DFT results

Within r2SCAN+rVV10, perovskite CaTiO₃:Bi,Na (1 Bi_Ca + 1 Na_Ca per 8 f.u.) (lowest arrangement found, stress-free, space group Pm) (remark: not checked against measurements) is found to have an effective coordination number (ECoN) of Bi of 7.8, a max. Bi displacement from ideal site of 0.31 Å, an average Na bond length of 2.504 Å, a shortest Na bond length of 2.315 Å, an effective coordination number (ECoN) of Na of 7.3 and a max. Na displacement from ideal site of 0.11 Å.
Within ωB97X-D3(BJ), a reaction intermediate of CoCl₂ + AlH(CH₃)₂ → CoHCl + Al(CH₃)₂Cl (ligand exchange, gas phase) (quartet, with both the old and the new bonds) is found to have an entropy relative to the separated reactants at 298 K and 1 bar of -143.4 J/(mol K), a cobalt–aluminum interatomic distance for the additional bond joining the reactants of 2.74 Å, a Mayer bond index of the additional Co–Al bond joining the two reactants of 0.24, a net Hirshfeld charge on the first reactant moiety of 0.01 e and an α minus β electron population on the first reactant's atoms of 2.90.
Within ωB97X-D3(BJ), the transition state of the gas-phase reaction Mo(MeCp)(CO)(NO) + Si(NH2)(OSiH3)3 → MoH(NHSi(OSiH3)3)(MeCp)(CO)(NO) (singlet path; second reactant: a molecular model of an amino group on oxide; surface modeled: silicon oxynitride) is found to have a modulus of the imaginary frequency ω‡ of 1207 cm⁻¹, a carbon–hydrogen interatomic distance for the additional bond joining the reactants of 1.76 Å, a Mayer bond index of the additional C–H bond joining the two reactants of 0.20 and a net Hirshfeld charge on the first reactant moiety of 0.20 e.
An In atom (bonded to 5 O at 2.10 to 2.36 Å) in amorphous In-Zn oxide (In:Zn = 5:1) (defect-free, quenched sample 6) was studied in r2SCAN (remark: such values missed their lab check, which had only other elements; a learned potential made the glass), where its C_Q(¹¹⁵In) equals -206 MHz and its quadrupolar asymmetry parameter ηQ equals 0.14.
The F-Mg pair (F_O–Mg_Ti) in rutile titanium dioxide (charge -1, atom: F with 1 Mg at 2.01 Å, 2 Ti at 2.09 to 2.11 Å and 1 O at 2.59 Å, part of the defect) was studied in r2SCAN ΔSCF (remark: such values missed their lab check, which had only other elements), where its F 1s XPS chemical shift vs. F on the O site (q = +1) equals -0.05 eV, its initial-state contribution to the F 1s core-level shift relative to substitutional F on the O site in charge state +1 equals -0.28 eV and its final-state contribution to the F 1s core-level shift relative to F on the O site in charge state +1 equals 0.23 eV.
the F adatom on free-standing monolayer SnSe (puckered) was studied in r2SCAN+rVV10 (remark: not checked against measurements), where its binding energy of the free neutral atom to the sheet (positive if bound) equals 3.41 eV.
Within HSE06 (partly with r2SCAN force constants) + T-matrix, interstitial Ta in wurtzite GaN [P63mc] (charge +3) (remark: not checked against measurements; the defect's scattering is probably a little low; a charged defect's resonance can depend on the cell's size; rough, as a distortion around the defect is nearly unstable) is found to have a f_res,min from the phonon scattering phase shifts, sharp or broad resonance of 1.1 THz.
The Pt-Li pair (Pt_Si–Liᵢ) in silicon (charge -1, Cs symmetry) was studied in HSE06 at r2SCAN's lattice (remark: the ground state's spin is unsure), where its Li–Pt bond length at the defect (64-site supercell, single k-point) equals 2.434 Å.
Within RPBE on r2SCAN geometries, Li on Al's site in AuAl2 [Fm-3m] (remark: not checked against measurements) is found to have a defect formation energy of dissolved Li, chemical potentials fixed by bulk Li and bulk Al of -0.02 eV.
the reaction AlI2* → AlI* + I* on Al-terminated D023-ZrAl3(110) was studied in optB88-vdW//rev-vdW-DF2 (remark: this method puts whole depositions too far uphill), where its reaction energy relative to isolated adsorbed species, without coadsorbate interactions equals 0.06 eV.
The reaction N-H* + Ta(OEt)5 → N-Ta(OEt)4* + EtOH (first ligand exchange) on β-Si3N4(0001) with 6.0 NH2 and 6.0 NH per nm² (1.50 nm² cell) was studied in transition-state theory on r2SCAN+rVV10 (remark: this method missed its lab check on barriers; the products lie above the transition state), where its base-10 logarithm of the forward reaction rate constant (s⁻¹) from the adsorbed complex at 100 °C equals 2.5, its base-10 logarithm of the forward reaction rate constant (s⁻¹) from the adsorbed complex at 200 °C equals 4.7, its base-10 logarithm of the forward reaction rate constant (s⁻¹) from the adsorbed complex at 300 °C equals 6.1 and its base-10 logarithm of the forward reaction rate constant (s⁻¹) from the adsorbed complex at 400 °C equals 7.1.
Within r2SCAN+rVV10//rev-vdW-DF2, the reaction Al(dmap)(CH3)* → Al(CH3)* + dmap* on Al/Cu-terminated θ-CuAl2(101) (dmap: 1-dimethylamino-2-propoxide) (remark: this method puts whole depositions too far uphill) is found to have a reaction energy relative to isolated adsorbed species, without coadsorbate interactions of 0.63 eV.
Within LAK on r2SCAN geometries, an O atom (neighbours Ga at 1.98 Å (which has 5 O), In at 2.19 Å (4 O), In at 2.26 Å (6 O), In at 2.30 Å (5 O); 2.63 Å from the defect) at an O vacancy holding one H (charge +1; as H on metal; the missing O was bonded to 3 In and 1 Ga; nearest metals In at 2.1 Å, In at 2.1 Å, Ga at 2.4 Å, In at 2.6 Å and In at 3.6 Å) in amorphous In-Ga-O with In:Ga = 3:1 (remark: such values missed their lab check; a learned potential made the glass) is found to have a ¹⁷O quadrupole coupling C_Q (eQV_zz/h) of -1.44 MHz and a quadrupolar asymmetry parameter ηQ of 0.55.
Within HSE06 ΔSCF, a Ga atom (bonded to 1 H at 1.54 Å and 3 N at 1.97 to 2.01 Å; bonded to the added H; 0.7 Å into the GaN from the interface) at an N vacancy with added 2 H (charge 0; spin moment 1 μB; 0.3 Å into the amorphous SiO2 from the interface) in a stack of SiO₂/GaN(11̄00) interface (remark: atoms' shifts narrowly missed their lab check; one small model of the interface; the mean of any spin-split line; atoms move off their sites; a lower structure may be missing) is found to have a Ga 2p BE shift (reference: mean line position inside defect-free GaN) of -0.20 eV.
The Na-Na pair (Na_Ca–Na_Ca) in calcium fluoride [Fm3̄m, #225] (in its lowest form at each charge) was studied in DD-r2SCAN (remark: the spin is unsure; the supercell may bias an open shell's anisotropy; not checked against measurements), where its min. slope of formation energy vs. (001) biaxial tensile strain across orientational variants of the defect, q = +1, EF = VBM equals -172 meV/%, its (dE_f/dε_∥)_max over orientations, (001) biaxial strain, tension positive, q = +1, EF = E_VBM equals 14 meV/%, its dE_f/dε for uniaxial stress ∥ [110] (ε > 0 in tension, q = +1, EF = E_VBM, min. over orientations) equals -67 meV/% and its max. dE_f/dε over orientations (uniaxial stress ∥ [110], tensile ε > 0, q = +1, EF = E_VBM) equals 7 meV/%.
Within r2SCAN on HSE06 geometries, the F-Ga pair (F_O–Ga_Hf) in HZO [Pc, #7] (polar orthorhombic phase, Hf and Zr in alternate (001) planes, charge +1, spin 1/2, on the O site with 2 Hf and 1 Zr at a mean 2.11 Å, about C1 symmetry, nucleus: Zr with 7 O at 2.02 to 2.37 Å, 2.37 Å from the atom with the most spin) (remark: a lower, rearranged state exists) is found to have a ⁹¹Zr nuclear quadrupole coupling constant (NQCC) of -42.8 MHz and a ∫(ρ↑ − ρ↓) dV over the atom's Voronoi cell of -0.010 electrons.
Within RPBE on rescaled r2SCAN geometries, Ar at an interstitial site in palladium [Fm3̄m, #225] (another low site, Ar takes a site of Pd and pushes that atom out, Ar next to 13 Pd, host Pd displaced off the lattice sites, 0.06 Å from the nearest ideal Pd site) (remark: not checked against measurements; run without spin, though r2SCAN would give the crystal moments; the small cell strains the interstitial, raising its energy) is found to have an E − E_min, E_min being r2SCAN's most stable Ar site (13 Pd neighbours, host Pd off its ideal sites), without zero-point correction of 0.08 eV.
Within transition-state theory on r2SCAN+rVV10, one triplet O2 molecule in vitreous Y₂O₃ (at one cell's bottleneck, in a ring of 4 Y and 4 O atoms, centred 1.74 Å from the nearest atom of the undisturbed glass, closest contact O to O 2.08 Å) (remark: not checked against measurements; a learned potential made the glass; the search can miss sites where the gas takes an electron or reacts; for the intact gas, which may also react with the glass; the gas is partly an ion, which semilocal DFT favours; some of the gas's spin passes to the glass; the barrier is only a lower bound for its path; uncertain by an order of magnitude or more; a real film may be far more permeable) is found to have a decimal logarithm of the permeability P (mol m⁻¹ s⁻¹ Pa⁻¹) of that simulation cell in the dilute-gas limit at 25 °C of -41.3, a decimal logarithm of the permeability P (mol m⁻¹ s⁻¹ Pa⁻¹) of that simulation cell in the dilute-gas limit at 200 °C of -32.0 and a decimal logarithm of the permeability P (mol m⁻¹ s⁻¹ Pa⁻¹) of that simulation cell in the dilute-gas limit at 400 °C of -27.1.
P-doped SnO₂ (P42/mnm, 2.08% of Sn sites substituted, 5.7×10²⁰ cm⁻³) (periodic array of neutral dopants, at the undoped r2SCAN lattice) was studied in r2SCAN (remark: the same calculation in HSE06 missed its lab check), where its SOC-induced change in the optical effective mass (undoped host, rigid-band approximation, same electron concentration) equals 0.0 %.
The F-In pair (F_O–In_Hf) in monoclinic hafnium oxide (on the O site with 3 Hf neighbours at a mean 2.08 Å, net spin 1 μB at charge +1 and 0 μB at charge 0) was studied in HSE06 (remark: from an extrapolated curve; such values missed their lab check), where its Franck–Condon energy EFC in final charge state +1, from the ground-state geometry of initial charge state 0 equals 1.05 eV and its HR factor, q = +1, starting at the q = 0 geometry equals 33.
The band of the symmetric N-C stretch of CH3 bonded to N (3 modes per cell) at the reacting site after the step Si-H* + Hf(NMe2)4 → Si-Hf(NMe2)3* + HNMe2 on H-passivated Si₀.₅Ge₀.₅(100)-2×1 surface with one H atom per dimer atom (1.2 nm² cell) was studied in rev-vdW-DF2 (remark: one random arrangement of the alloy; the product may have lower forms), where its intensity-weighted harmonic frequency ΣI_iω_i/ΣI_i equals 935 cm⁻¹.
A substitutional Sc impurity at the Si site in rhodium silicide [Pnma, #62] (rich limits set by the pure elements or spontaneous vacancies, ignoring other compounds) was studied in PBEsol on r2SCAN geometries (remark: not checked against measurements), where its solution energy of Sc under Rh-rich conditions, relative to bulk Sc equals -0.67 eV and its solution energy of Sc under Si-rich conditions, relative to bulk Sc equals 1.10 eV.
Vacancy-mediated Co diffusion in zirconium carbide [Fm3̄m, #225] (on Zr's site, paired with a vacancy of Zr) was studied in HSE06 on r2SCAN geometries (remark: not checked against measurements; a lower path may be missing; a hybrid on so coarse a k-mesh is unreliable in a metal; activation energies built on it missed their lab check), where its 3D migration barrier equals 4.90 eV and its E_saddle,max (solute hops) − E_min (solute–vacancy pair) equals 4.90 eV.
Within RPBE at r2SCAN's lattice, the C-C pair (C_B–C_N) in c-boron nitride (charge 0, C3v symmetry) is found to have a C–C bond length at the defect of 1.495 Å.